Simulation summary

crystal; space group; theory; remark; alloy formation enthalpy from the Pnma parent compounds HgS and HgSe [meV atom⁻¹]
ordered HgSe0.5S0.5; P21/m, no. 11; LDA; doubtful: it includes the strain energy of another functional's geometry; 5.212